dielectric-dependent r2SCAN hybrid on r2SCAN geometries predicts that Al_Si at the Si core of the 30° Shockley partial dislocation in SiC (F-43m, no. 216) (Burgers vector 1/6⟨112⟩, line along ⟨110⟩, glide plane (111), core structure: glide set, with its core atoms paired along the line, one defect per 12.3 Å of line) (remark: the same calculation in r2SCAN missed its lab check in Si) has a binding energy to the dislocation (positive if they attract, Fermi level at mid-gap, charge +1 at the core and -1 in the bulk) of 0.86 eV. r2SCAN predicts that the Ga vacancy sitting at the Ga core of the perfect 60° dislocation in GaAs (F-43m, no. 216) (Burgers vector 1/2⟨110⟩, line along ⟨110⟩, glide plane (111), core structure: glide set, with a 5/7 ring and a single period, one defect per 16.0 Å of line) (remark: this method missed its lab check in Si) has a binding energy to the dislocation (positive if they attract, charge 0) of 2.57 eV. r2SCAN predicts that Ti_In at the In core of the 30° Shockley partial dislocation in InP (F-43m, no. 216) (Burgers vector 1/6⟨112⟩, line along ⟨110⟩, glide plane (111), core structure: glide set, with its core atoms paired along the line, one defect per 16.7 Å of line) (remark: this method missed its lab check in Si) has a binding energy to the dislocation (positive if they attract, Fermi level 0.56 eV above the valence band) of 0.50 eV and a binding energy to the dislocation (positive if they attract, Fermi level 1.01 eV above the valence band) of 0.25 eV. HSE06 on r2SCAN geometries gives Ca substituting for Al at an a-type threading edge dislocation (TED) in AlN (P63mc, no. 186) (Burgers vector 1/3⟨11-20⟩, line along [0001], glide plane (1-100), core structure: 4 ring, one defect per 10.0 Å of line) (remark: the same calculation in r2SCAN missed its lab check in Si; the clean core has a lower form, which was corrected for) a binding energy to the dislocation (positive if they attract, Fermi level 0.5 eV above the valence band) of 3.68 eV and a binding energy to the dislocation (positive if they attract, Fermi level 3.72 eV above the valence band) of 3.61 eV.